DFT results

B2GP-PLYP-D3(BJ)//ωB97X-D3(BJ) run on dissociation of an isolated HfBr4 molecule into HfBr3 and Br⁻ upon capture of a free electron (remark: not checked against measurements) finished: reaction threshold energy from thermochemistry at 0 K = 1.39 eV
r2SCAN-D4//ωB97X-D3(BJ) run on gas-phase dissociative ionization e⁻ + RhCp(NCMe) → RhCp⁺ + MeCN + 2 e⁻, NCMe: acetonitrile (remark: not checked against measurements) finished: reaction threshold energy from thermochemistry at 0 K = 7.86 eV
r2SCAN-D4//ωB97X-D3(BJ) run on gas-phase dissociative ionization e⁻ + NMe2Pr → nPr + NMe2⁺ + 2 e⁻, parent molecule: N,N-dimethylpropylamine (remark: a ground state's spin is unsure; the ion is taken intact, though it has a lower isomer) finished: reaction threshold energy from thermochemistry at 0 K = 11.48 eV
PBE0-D3(BJ)//ωB97X-D3(BJ) run on the gas-phase ion-pair formation e⁻ + Cr(CO)6 → Cr(CO)5⁻ + CO⁺ + e⁻ (remark: not checked against measurements) finished: reaction threshold energy from thermochemistry at 0 K = 13.64 eV
r2SCAN-D4//ωB97X-D3(BJ) run on ionizing collision of an electron with a free ZrOI2 molecule producing ZrOI + I⁺ + 2e (remark: not checked against measurements; includes a large, rough spin-orbit shift) finished: reaction threshold energy from thermochemistry at 0 K = 13.97 eV
B2GP-PLYP-D3(BJ)//ωB97X-D3(BJ) run on gas-phase ion-pair formation e⁻ + Y(tBu)Cl2 → YCl2⁻ + tBu⁺ + e⁻ (remark: not checked against measurements) finished: reaction threshold energy from thermochemistry at 0 K = 7.67 eV
ωB97M-V//ωB97X-D3(BJ) run on gas-phase dipolar dissociation e⁻ + MnCl(CO)4 → MnCl(CO)3⁻ + CO⁺ + e⁻ (remark: not checked against measurements; the double hybrid and the other functionals disagree) finished: reaction threshold energy from thermochemistry at 0 K = 13.21 eV
B2GP-PLYP-D3(BJ)//ωB97X-D3(BJ) run on gas-phase dissociative ionization e⁻ + Rh(PMe3) → Rh + PMe3⁺ + 2 e⁻ (remark: not checked against measurements; a ground state's spin is unsure; an atom's spin-orbit lowering may be too small) finished: reaction threshold energy from thermochemistry at 0 K = 10.11 eV